First-principles data

Calculations on chlorine on the oxygen site in LaSb3O9 (space group Cmcm) (Wyckoff position 8f (0, 0.16, 0.62), at the chemical potential limit most favorable to the defect) with r²SCAN with HSE06 band edges (remark: further charges may be stable) yield a defect formation energy at mid-gap of 0.76 eV. Calculations on Zn on In's site in InN (space group F-43m) (in equilibrium with the phases into which the crystal would decompose) with r²SCAN with HSE06 band edges yield a defect formation energy at mid-gap of 1.98 eV. Calculations on sulfur on the antimony site in Sb2S3 (space group C2/m) (4i site at (0.01, 0, 0.29), under the growth conditions most favorable for the defect) with r²SCAN+rVV10 with HSE06 band edges (remark: further charges may be stable) yield a defect formation energy at mid-gap of 1.17 eV. Calculations on promethium on the copper site in LiCuCO3 (space group P21/c) (in the growth environment that most promotes this defect) with r²SCAN with HSE06 band edges (remark: further charges may be stable) yield a defect formation energy at mid-gap of 5.76 eV. With r²SCAN with HSE06 band edges, we obtain for aluminum on the tin site in Ag2BeSnS4 (space group I-4) (in the growth environment that most promotes this defect) a defect formation energy at mid-gap of 0.31 eV. Calculations on a molybdenum interstitial defect in 2H-WSe2 (in the growth environment that most promotes this defect) with r²SCAN+rVV10 with HSE06 band edges (remark: further charges may be stable) yield a defect formation energy at mid-gap of 5.51 eV. With r²SCAN with HSE06 band edges, we obtain for Sn on As's site in ZnAs (space group Pbca) (in the growth that favours it most) a defect formation energy at mid-gap of 1.10 eV. Calculations on tantalum on the aluminum site in AlN (in the growth environment that most promotes this defect) with r²SCAN with HSE06 band edges yield a defect formation energy at mid-gap of 2.18 eV.